compound	system	method	remark	s-like net spin within the atom's PAW radius [electrons]	atomic p spin population (PAW sphere) [electrons]	d spin density integrated over the atom's PAW sphere [electrons]
InGaZnO4 (amorphous)	Zn atom (neighbours O at 1.91, 1.97, 1.98 and 2.02 Å; nearest metal Zn at 2.98 Å; 3.57 Å from the defect) at an O vacancy holding one H (charge 0; as H on metal; the missing O was bonded to 2 Ga and 2 Zn; nearest metals Zn at 1.7 Å, Zn at 2.0 Å, Ga at 2.2 Å, Ga at 2.4 Å and Zn at 3.4 Å)	r2SCAN meta-GGA	a learned potential made the glass; this form is never the stable one in HSE06	0.003	0.004	0.003
amorphous In-Zn oxide (In:Zn = 1:1)	In atom (neighbours O at 2.12, 2.15, 2.16, 2.18 and 2.23 Å; nearest metal Zn at 3.01 Å; 4.53 Å from the defect) at an O vacancy holding one H (charge 0; as H on metal; the missing O was bonded to 1 In and 2 Zn; nearest metals Zn at 1.6 Å, In at 2.1 Å, Zn at 2.3 Å, In at 2.9 Å and Zn at 3.4 Å)	LAK on r2SCAN geometries	a learned potential made the glass; this form is never the stable one in HSE06	0.002	0.004	0.001